Simulation summary

| Compound | System | Theory | Remark | Result |
|---|---|---|---|---|
| clean W(110) surface | reaction [C4H9S]* + Hf(MeCp)2Me(OMe) → Me* + [C4H9S]Hf(MeCp)2(OMe) (Hf(MeCp)2Me(OMe) = methoxo(methyl)bis(methylcyclopentadienyl)hafnium) at a full inhibitor layer of butanethiol (bound by BuSH → C4H9S* + ½ H2; 6.1 per nm²), A = 1.48 nm², P = 10 Pa | transition-state theory on optB88-vdW//r2SCAN+rVV10 | not checked against measurements; an inhibitor lifts off the surface, over an unknown barrier; from a constrained structure, not a true saddle; with estimated vibrations | log10 of the rate constant of the reaction from the adsorbed state in s⁻¹ (250 °C) -75.2 |
| amorphous SiO2 with 4.1 OH per nm² | tris(cyclopentadienyl)lanthanum adsorbed on a full inhibitor layer of (dimethylamino)trimethylsilane (bound by SiMe3(NMe2) + H* → SiC3H9* + C2H7N; 2.8 per nm²), less one molecule per cell,, 1.45 nm² cell | optB88-vdW//r2SCAN+rVV10 | not checked against measurements; one patch of a glass that a learned potential made; the slab has a lower form | molecular adsorption energy (negative if bound) -1.28 eV |
| amorphous Si3N4 with 4.3 NH2 and 4.3 NH per nm², carrying the product of Ru(PhEt)(Et-chd) → Ru(PhEt)* + Et-chd | reaction Ru(PhEt)* + H2 → RuH(PhEt·H)*, 1.16 nm² cell | HSE06-D3(BJ)//r2SCAN+rVV10 | not checked against measurements; its edge-sharing tetrahedra may be unusually reactive; one patch of a glass that a learned potential made; the path runs on past a lower product; the precursor's own reaction is doubtful; the reference surface relaxed to a lower form; the slab has a lower form; the surface rearranged as it relaxed | reaction energy (from the separated reactants to the adsorbed products) -1.03 eV |
| pristine (100) surface of TiN | hydridodimethylaluminium adsorbed on a full inhibitor layer of butanethiol (bound by BuSH → C4H9S* + ½ H2; 5.6 per nm²), A = 1.78 nm², P = 10 Pa | transition-state theory on rev-vdW-DF2//r2SCAN+rVV10 | not checked against measurements; its electronic state is in doubt; the reference layer relaxed to a lower form; with estimated vibrations | log10 of the equilibrium fractional coverage by the intact molecule, ignoring reactions (250 °C) -9.4 |
| non-crystalline HfO2 with 6.7 surface OH groups per square nanometer | HfCl4 adsorbed on a full inhibitor layer of benzoic acid (bound by PhCOOH + OH* → C7H5O2* + H2O; 5.0 per nm²), less one molecule per cell,, supercell area of 1.19 nm² | transition-state theory on optB88-vdW//r2SCAN+rVV10 | not checked against measurements; one patch of a glass that a learned potential made; with estimated vibrations | Arrhenius activation energy of molecular desorption (250 °C) 0.56 eV; log10 of the rate constant of molecular desorption in s⁻¹ (150 °C) 9.7; log10 of the rate constant of molecular desorption in s⁻¹ (250 °C) 11.0; log10 of the rate constant of molecular desorption in s⁻¹ (350 °C) 11.9 |
| amorphous MoO3 with 4.1 × 10¹⁴ OH/cm² (model of Mo native oxide) | MoCl5 adsorbed on a full inhibitor layer of butylphosphonic acid (bound by BuPO3H2 + OH* → PC4H10O3* + H2O; 3.4 per nm²), A = 1.46 nm², P = 10 Pa | transition-state theory on r2SCAN+rVV10 | not checked against measurements; one patch of a glass that a learned potential made; with estimated vibrations | log10 of the equilibrium fractional coverage by the intact molecule, ignoring reactions (400 °C) -5.6 |
| clean Ru(0001) surface | reaction HfCp2Me2 → Hf(C5H5)Me2* + C5H5* (HfCp2Me2 = bis(cyclopentadienyl)dimethylhafnium) at a full inhibitor layer of acetic acid (bound by AcOH → C2H3O2* + ½ H2; 7.6 per nm²), less one molecule per cell,, A = 1.57 nm², P = 10 Pa | transition-state theory on optB88-vdW//r2SCAN+rVV10 | not checked against measurements; a surface atom is drawn up, over an unknown barrier; from a constrained structure, not a true saddle; its electronic state is in doubt; the final products' energy is unknown; with estimated vibrations | log10 of the net rate per site in s⁻¹, ignoring competing reactions (150 °C) -65.7; log10 of the net rate per site in s⁻¹, ignoring competing reactions (250 °C) -53.8; log10 of the net rate per site in s⁻¹, ignoring competing reactions (350 °C) -45.7 |
| model of the native oxide film on cobalt, wurtzite CoO(0001) with bridging OH at a surface density of 5.7 nm⁻² | reaction OH* + EtOH → OEt* + H2O (EtOH = ethanol), A = 1.40 nm², P = 10 Pa | transition-state theory on r2SCAN+rVV10 | this method missed its lab check on sticking probabilities; an upper limit; includes a rearrangement of the surface; no saddle was found | log10 of the net rate per site in s⁻¹, ignoring competing reactions (150 °C) 4.6; log10 of the net rate per site in s⁻¹, ignoring competing reactions (250 °C) 4.5; log10 of the net rate per site in s⁻¹, ignoring competing reactions (350 °C) 4.5; log10 of the net rate per site in s⁻¹, ignoring competing reactions (450 °C) 4.4 |
| hydroxylated rutile SnO2(110), with 4.7 terminal OH and 4.7 bridging OH per nm² | reaction O-H* + HfCl4 → O-HfCl3* + HCl, 1.29 nm² cell, gas at 10 Pa | transition-state theory on HSE06-D3(BJ)//r2SCAN+rVV10 | r2SCAN+rVV10 missed its lab check on sticking probabilities; sensitive to the slab's thickness | Arrhenius activation energy of the reaction from the adsorbed state (250 °C) 0.79 eV; log10 of the rate constant of the reaction from the adsorbed state in s⁻¹ (250 °C) 4.3; log10 of the reverse rate constant in s⁻¹ (250 °C) 10.3; log10 of the reaction probability per collision (250 °C) 0.0 |
| CoSi2(111) terminating in a Si-Co-Si sandwich layer, without adsorbates | reaction RuO4 → RuO3* + O* (with further changes of bonds), supercell area of 1.10 nm² | rev-vdW-DF2//r2SCAN+rVV10 | not checked against measurements; other bonds change too | reaction energy (from the separated reactants to the adsorbed products) -6.90 eV |
| disordered RuO2 layer on Ru(0001), with 3.8 OH per nm² (a model of ruthenium's native oxide) | reaction O-H* + HfCpCl3 → O-HfCl3* + CpH (HfCpCl3 = trichloro(cyclopentadienyl)hafnium), supercell area of 1.57 nm² | RPBE//r2SCAN+rVV10 | r2SCAN+rVV10 missed its lab check on barriers; a structure isn't fully relaxed; its electronic state is in doubt; one patch of a glass that a learned potential made | transition-state energy (relative to the separated reactants) 1.45 eV |
| a-WO3 surface (4.1 OH nm⁻²) representing the native oxide of tungsten | reaction Mo(PhEt)2 → Mo(PhEt)* + PhEt (Mo(PhEt)2 = bis(ethylbenzene)molybdenum), A = 1.46 nm², P = 10 Pa | transition-state theory on optB88-vdW//r2SCAN+rVV10 | r2SCAN+rVV10 missed its lab check on sticking probabilities; a lower path may exist; an electron probably moves on adsorption; an upper limit; from a constrained structure, not a true saddle; its electronic state is in doubt; one patch of a glass that a learned potential made; the adsorbed molecule is an ion; with estimated vibrations | log10 of the net rate per site in s⁻¹, ignoring competing reactions (150 °C) -0.2; log10 of the net rate per site in s⁻¹, ignoring competing reactions (250 °C) 1.9; log10 of the net rate per site in s⁻¹, ignoring competing reactions (350 °C) 3.1; log10 of the net rate per site in s⁻¹, ignoring competing reactions (450 °C) 2.5 |
| Si0.5Ge0.5(100)-(2×1), with one H on each dimer atom | reaction Ge-H* + Ru(EtCp)2 → Ge-Ru(EtCp)* + EtCpH (Ru(EtCp)2 = bis(ethylcyclopentadienyl)ruthenium), 1.22 nm² cell, gas at 10 Pa | transition-state theory on r2SCAN+rVV10 | not checked against measurements; one random arrangement of the alloy | Arrhenius activation energy of desorption of the gaseous product (250 °C) 1.30 eV; log10 of the prefactor of desorption of the gaseous product in s⁻¹ (250 °C) 19.6; log10 of the rate constant of desorption of the gaseous product in s⁻¹ (250 °C) 7.1 |
| clean Mo(110) surface | reaction MoF6 → MoF4* + F* + F* at a full inhibitor layer of butanal (bound by butanal → C4H7O* + ½ H2; 5.9 per nm²), A = 1.54 nm², P = 10 Pa | transition-state theory on rev-vdW-DF2//r2SCAN+rVV10 | not checked against measurements; each molecule is taken to wait as the bound ion; from a constrained structure, not a true saddle; the adsorbed precursor is ionized, so this holds only at about one per cell; the inhibitors move aside, over an unknown barrier; the top may be a constrained point on the way into the layer; with estimated vibrations | Arrhenius activation energy of the reaction from the adsorbed state (400 °C) 2.04 eV; log10 of the rate constant of the reaction from the adsorbed state in s⁻¹ (400 °C) -3.1 |
| Ge(100)-(2×1):H with one H per dimer atom | reaction Ge-H* + MoCl5 → Ge-Cl* + MoHCl4, A = 1.28 nm², P = 10 Pa | transition-state theory on r2SCAN+rVV10 | this method missed its lab check on sticking probabilities; a lower path may exist; an electron probably moves on adsorption; with estimated vibrations | log10 of the net rate per site in s⁻¹, ignoring competing reactions (150 °C) 1.3; log10 of the net rate per site in s⁻¹, ignoring competing reactions (250 °C) 0.9; log10 of the net rate per site in s⁻¹, ignoring competing reactions (350 °C) 0.6; log10 of the net rate per site in s⁻¹, ignoring competing reactions (450 °C) 0.5 |
| Co(0001) slab carrying a complete H adlayer in the fcc hollows | reaction Ru(tmm)(CO)3 → C7H5O3Ru* + H* (by C-H scission; Ru(tmm)(CO)3 = tricarbonyl(trimethylenemethane)ruthenium), A = 0.84 nm², P = 10 Pa | transition-state theory on r2SCAN+rVV10 | this method missed its lab check on sticking probabilities; another reaction may be faster; assumes that the H is carried off; with estimated vibrations | log10 of the net rate per site in s⁻¹, ignoring competing reactions (150 °C) -22.4; log10 of the net rate per site in s⁻¹, ignoring competing reactions (250 °C) -18.4; log10 of the net rate per site in s⁻¹, ignoring competing reactions (350 °C) -15.7; log10 of the net rate per site in s⁻¹, ignoring competing reactions (450 °C) -13.7 |
| bare Cu(111) | reaction SiMe2Cl2 → C2H5Cl2Si* + H* (by C-H scission; SiMe2Cl2 = dichlorodimethylsilane), 0.88 nm² cell, gas at 10 Pa | transition-state theory on rev-vdW-DF2//r2SCAN+rVV10 | this method missed its lab check on sticking probabilities; with estimated vibrations | log10 of the rate constant of the reaction from the adsorbed state in s⁻¹ (250 °C) -1.1 |
| bare amorphous Al2O3 | reaction Ru(PhEt)(Et-chd) → Ru(PhEt)* + Et-chd (Ru(PhEt)(Et-chd) = (1-ethyl-1,4-cyclohexadiene)(ethylbenzene)ruthenium), 1.11 nm² cell | HSE06-D3(BJ)//r2SCAN+rVV10 | not checked against measurements; one patch of a glass that a learned potential made | reaction energy (from the separated reactants to the adsorbed products) -1.08 eV; reaction energy (from the separated reactants to the separated products) -0.01 eV; desorption energy of the gaseous product 1.07 eV |
| H/Si(110) (1 H on each first-layer Si) | bis(cyclopentadienyl)ruthenium adsorbed, supercell area of 1.25 nm² | r2SCAN+rVV10 | - | change in the cell's dipole moment on adsorption (positive if its positive end points outward) 0.07 e Å; zero-point correction to the adsorption energy 0.01 eV; harmonic entropy of adsorption (250 °C, 1 bar) -155 J/(mol K) |
| hydroxylated (-111) surface of monoclinic ZrO2, with 4.5 bridging OH groups per nm² | reaction O-H* + Ru(cymene)(chd) → O-Ru(chd)(cymene·H)* (Ru(cymene)(chd) = (1,3-cyclohexadiene)(p-cymene)ruthenium), supercell area of 1.33 nm² | ωB97M-V//r2SCAN+rVV10 | r2SCAN+rVV10 missed its lab check on barriers; a lower path may exist | activation barrier (from the adsorbed state) 2.02 eV; transition-state energy (relative to the separated reactants) 0.67 eV |
| a-TiO2 at 4.1 OH nm⁻² with surface-bound O-MoO2(acac)* from the MoO2(acac)2 + O-H* ligand-exchange step with Hacac elimination | reaction MoO2(acac)* + H2 → MoHO(OH)(acac)*, supercell area of 1.46 nm² | optB88-vdW//r2SCAN+rVV10 | not checked against measurements; one patch of a glass that a learned potential made; the precursor's own reaction is doubtful | activation barrier (from the adsorbed state) 2.03 eV; transition-state energy (relative to the separated reactants) 1.90 eV; reaction energy (from the separated reactants to the adsorbed products, with the surface annealed) 0.93 eV |
| hydroxylated wz-ZnO(0001) slab with a bridging OH surface density of 5.6 nm⁻² | tetrakis(dimethylamido)hafnium adsorbed on a full inhibitor layer of (dimethylamino)trimethylsilane (bound by SiMe3(NMe2) + H* → SiC3H9* + C2H7N; 2.8 per nm²), less one molecule per cell,, supercell area of 1.44 nm² | r2SCAN+rVV10 | the polar slab has an unscreened field | shortest distance from the molecule's N to the surface's Zn 2.02 Å; shortest distance from the molecule's Hf to the surface's O 2.21 Å; height of the precursor's Hf above the undisturbed layer's top heavy atom -0.4 Å; net Bader charge of the adsorbed molecule 0.06 e |